COOH adsorbed on Ir(211) precovered with 1.6 (MeCp) per nm² (1.82 nm² cell) was studied in optB88-vdW//rev-vdW-DF2 (remark: the same calculation in rev-vdW-DF2 missed its lab check on clean surfaces; the clean surface's cell may differ in width), where its adsorption energy penalty vs. the clean surface (positive = weaker binding) equals -0.03 eV.
A zirconium dopant on a hafnium site complexed with a lutetium dopant on a hafnium site in monoclinic hafnium dioxide (charge 0, spin 1/2, about C1 symmetry, nucleus: Lu with 7 O at 2.14 to 2.33 Å, part of the defect, 2.25 Å from the atom with the most spin) was studied in r²SCAN on HSE06 geometries (remark: the isotropic part lacks core polarization), where its isotropic ¹⁷⁵Lu hyperfine coupling a equals -21.4 MHz and its anisotropic ¹⁷⁵Lu hyperfine constant b (A∥ = a + 2b) equals 2.07 MHz.
Within PBE0-D3(BJ)//ωB97X-D3(BJ), the reactant complex of the gas-phase protolysis Ti(N(CH3)2)2Cl2 + HCOOH → Ti(N(CH3)2)2(HCOO)Cl + HCl (singlet) (remark: not checked against measurements) is found to have a H(298 K) − ΣH(free reactants, 298 K) of -39.2 kJ mol⁻¹.
Within r²SCAN on r²SCAN+rVV10 geometries, a C atom (bonded to 3 H and Si; one of 6 alike) of intact adsorbed SiMe3(NHSiMe3) on uncovered (100) face of Si0.5Ge0.5, reconstructed into asymmetric dimers with primitive (2×2) periodicity (adsorbed at an areal density of 0.82/nm²) (remark: one random arrangement of the alloy) is found to have a Bader charge on C in the ground state of -0.74 e, a Q_Bader of C (final state, incl. core-hole charge) of -1.42 e, a Bader electrons gained by the adsorbate upon core-hole creation (overestimates the charge transfer) of 0.15 and a max–min spread in initial-state C 1s chemical shifts among like atoms of 0.43 eV.
Within DFT-r2SCAN, P impurity at the Ru(0001)/Ti(0001) CSL interface (solute coverage 1 atom per 1.01 nm², 16:13 coincidence cell, 13.9° rotation, Ti strained 2.2% and 2.2%) (remark: this method missed its lab check; an idealized interface, with no sites tried inside the Ti; a lower structure may exist; the conductor would break within itself first) is found to have a change in ideal work of separation per segregant atom, Rice-Wang thermodynamic model, segregant on the Ru fracture surface (negative if embrittling) of -1.06 eV and a change in ideal work of separation per area, solute remaining on the Ru surface of -0.17 J m⁻².
Vacancy-mediated tin diffusion in dipalladium silicide (space group P-62m) (Pd-site species + V_Pd pair, chemical-potential range cut off by elemental precipitation or spontaneous vacancies, stability against other compounds not imposed) was studied in DFT-r2SCAN (remark: this method missed its lab check; an upper bound; diffusion in real samples may be far faster), where its diffusion activation energy at the equilibrium vacancy concentration under Pd-rich conditions equals 2.56 eV and its diffusion activation energy at the equilibrium vacancy concentration under Si-rich conditions equals 1.53 eV.
Within PBEsol + harmonic transition-state theory on rescaled r²SCAN geometries and vibrations, chlorine diffusing interstitially in niobium(IV) carbide (space group Fm-3m) (ground state Cl on a C site with the C atom pushed out, 1 bar each of HCl and H2, dilute limit, no compound formation) (remark: not checked against measurements; the defect's cell may have distorted, which slightly raises its energy; the small cell strains the interstitial, raising its energy; the small cell strains the saddle, raising its energy; a lower path may have been missed; reaching this path from the most stable site may cost more) is found to have a base-10 logarithm of the permeability in atoms per meter per second at 100 °C of -140.2, a base-10 logarithm of the permeability in atoms per meter per second at 400 °C of -70.1 and a base-10 logarithm of the permeability in atoms per meter per second at 800 °C of -37.5.
Cl_O in amorphous In-Ga oxide (In:Ga = 3:1) (at an O position whose bonds to In were 2.15, 2.16, 2.17 and 2.21 Å long before the defect was created) was studied in DFT-HSE06 (remark: a learned potential made the glass; not checked against measurements; one site in one model; includes a lasting rearrangement of the glass), where its Fermi level, counted upwards from the conduction band minimum, at which the ion takes two electrons and parts into a neutral O vacancy and a distant ion (charge +1) equals 1.10 eV.
Within HSE06 on r²SCAN geometries, an O atom (bonded to 4 In at 2.18 to 2.38 Å) in amorphous oxide of In and Zn in the atomic ratio 5:1 (pristine structure from quench run 6) (remark: such values missed their lab check; a learned potential made the glass) is found to have a ¹⁷O NMR quadrupolar coupling parameter C_Q of -2.05 MHz.
Within HSE06+rVV10 on r²SCAN+rVV10 geometries, one Cd atom on an ideal, vacancy-free GaS ML membrane (freestanding) (adsorbed state, 64-atom supercell of the sheet) is found to have a HOMO energy relative to the vacuum level on the atom's side of -5.78 eV and a LUMO energy referenced to vacuum at the atom-bearing face of -3.65 eV.
the reaction N2H4* → 2 NH2* on Rh(111) precovered with 1.3 hfac per nm² (1.57 nm² cell, hfac: hexafluoroacetylacetonate) was studied in r²SCAN+rVV10//rev-vdW-DF2 (remark: not checked against measurements; the slab's lower magnetic state isn't used), where its ΔEr (each adsorbed species calculated separately) equals -1.28 eV.
An oxygen dopant on a phosphorus site complexed with a beryllium dopant on an indium site in zinc-blende indium(III) phosphide (space group F-43m) (charge 0, C3v symmetry, local vibrational mode: the highest of 8, 2-fold degenerate) was studied in HSE06 at r²SCAN's lattice, where its harmonic mode frequency ω (64-site supercell, Brillouin zone sampled at one point) equals 561 cm-1.